Calculated properties

a C vacancy near the interface of SiO2 on the polar faces of 4H-SiC, 6.4 Å into the 4H-SiC from interface 1, the Si face, (0001), of 4H-SiC against SiO2, at a site bonded to 4 Si by DFT-HSE06 (remark: one site in one model; this method missed its lab check) => vertical level above valence band of 4H-SiC (charge +2 to +1) 2.10 eV, relaxation energy after the vertical transition (charge +2 to +1) 0.55 eV, vertical level above valence band of 4H-SiC (charge +1 to +2) 0.89 eV, relaxation energy after the vertical transition (charge +1 to +2) 0.66 eV, mass-weighted displacement ΔQ between the charge states (+2/+1) 2.1 amu^½ Å
•C≡Si3 defect near the Al2O3/4H-SiC(0001) interface, 1.1 Å inside 4H-SiC from interface 2, Al2O3/4H-SiC on the (000-1) C face by DFT-HSE06 (remark: one site in one model; this method failed its lab check; includes rebonding) => vertical level above valence band of 4H-SiC (charge 0 to -1) 2.15 eV, relaxation energy after the vertical transition (charge 0 to -1) 0.88 eV, vertical level above valence band of 4H-SiC (charge -1 to 0) 0.18 eV, relaxation energy after the vertical transition (charge -1 to 0) 1.09 eV, mass-weighted displacement ΔQ between the charge states (0/-1) 4.2 amu^½ Å